formula  symmetry  case  functional  remark  result
MgGe$_2$SnTe$_5$  P3m1  -  LDA  -  density of states within about 0.2 eV of the Fermi level 0.553 states/eV per atom
CSi$_9$  Imm2  -  PBEsol  -  density of states within about 0.2 eV of the Fermi level 0.040 states/eV per atom
ZrPtSi2  Pmma  -  r2SCAN  -  density of states within about 0.2 eV of the Fermi level 0.474 states/eV per atom
ZrNbCN  Pmm2  -  PW91  -  density of states within about 0.2 eV of the Fermi level 0.782 states/eV per atom; mean Fermi velocity 2.959 10⁵ m/s
NbWS$_2$Se$_2$  P3m1  -  r²SCAN+rVV10  -  density of states within about 0.2 eV of the Fermi level 0.441 states/eV per atom
Ag$_2$Ni$_3$P  R-3m  -  PW91  -  density of states within about 0.2 eV of the Fermi level 0.699 states/eV per atom
ZrTi$_2$Nb$_2$N$_5$  R3m  sheared by +4.5% between the [0001] and [1-100] axes  PBE  -  density of states within about 0.2 eV of the Fermi level 0.406 states/eV per atom; energy relative to the unstrained cell 13.48 meV/atom; shear stress 9.113 GPa
PtCu$_3$As$_2$  P-4m2  sheared by +4.5% between the [001] and [110] axes  LDA  -  density of states within about 0.2 eV of the Fermi level 0.381 states/eV per atom; energy relative to the unstrained cell 0.978 meV/atom
AlB2-type MoB$_2$  -  -  LAK  -  density of states within about 0.2 eV of the Fermi level 0.490 states/eV per atom; mean Fermi velocity 6.595 10⁵ m/s
NiIn3  P63/mmc  -  LDA  doubtful  density of states within about 0.2 eV of the Fermi level 0.459 states/eV per atom
Co2FeAl  Fm-3m  -  LDA  doubtful  density of states within about 0.2 eV of the Fermi level 0.281 states/eV per atom; spin polarisation near the Fermi level 51.73 %
WReS$_2$Te$_2$  P-6m2  -  PBE+D3(BJ)  -  density of states within about 0.2 eV of the Fermi level 0.384 states/eV per atom
ordered Sn$_{0.125}$Ge$_{0.75}$Si$_{0.125}$  Cm  (001) plane strained biaxially by -3%  GFN1-xTB (tight binding)  -  density of states within about 0.2 eV of the Fermi level 0.095 states/eV per atom; energy relative to the unstrained cell 15.45 meV/atom; mean in-plane stress, positive in tension -3.377 GPa
TaWN2  Pmm2  +3% biaxial strain in the (100) plane  PBE  -  density of states within about 0.2 eV of the Fermi level 0.425 states/eV per atom; mean Fermi velocity 4.646 10⁵ m/s; energy relative to the unstrained cell 38.87 meV/atom; mean in-plane stress, positive in tension 18.73 GPa
HfN  P6$_3$/mmc  uniaxial strain ∥ [0001]: +0.8%  r2SCAN  -  density of states within about 0.2 eV of the Fermi level 0.251 states/eV per atom; energy relative to the unstrained cell 1.130 meV/atom; uniaxial stress, positive in tension 4.314 GPa
MoRu$_3$  P6$_3$/mmc  -  PBEsol  -  density of states within about 0.2 eV of the Fermi level 0.912 states/eV per atom
IrO2  P42/mnm  -2.25% biaxial strain in the (001) plane, other dimensions held  LAK  -  density of states within about 0.2 eV of the Fermi level 0.440 states/eV per atom
Ni$_2$PI  P3m1  -  PBE  -  density of states within about 0.2 eV of the Fermi level 0.988 states/eV per atom; mean Fermi velocity 2.517 10⁵ m/s
Cr$_2$O$_3$S$_3$  Cmm2  at the lattice parameters of Mo$_2$O$_3$S$_3$  PBE+D3(BJ)  doubtful  density of states within about 0.2 eV of the Fermi level 0.177 states/eV per atom
TiS$_2$  P-3m1  -  PBE+D3(BJ)  -  density of states within about 0.2 eV of the Fermi level 0.176 states/eV per atom; mean Fermi velocity 3.338 10⁵ m/s; shear modulus (Hill average) 36.33 GPa; Young's modulus (Hill average) 86.84 GPa; energy relative to the Fd-3m structure -19.29 meV/atom; Poisson's ratio (Hill average) 0.195
LiPtF$_6$  R-3  -  vdW-DF-cx  -  density of states within about 0.2 eV of the Fermi level 0.964 states/eV per atom
MoCoZn2  P4/mmm  +4.5% shear strain between [001] and [110]  PBE  -  density of states within about 0.2 eV of the Fermi level 1.094 states/eV per atom; mean Fermi velocity 2.579 10⁵ m/s; spin polarisation near the Fermi level -57.13 %; largest spin moment on one atom 1.595 μB; energy relative to the unstrained cell 8.014 meV/atom; shear stress 4.215 GPa
CaZn4Cu  Cmmm  -  PBE+D3(BJ)  -  density of states within about 0.2 eV of the Fermi level 0.417 states/eV per atom
K$_2$TeBrF$_6$  Fm-3m  at 2 GPa  PBEsol  -  density of states within about 0.2 eV of the Fermi level 0.342 states/eV per atom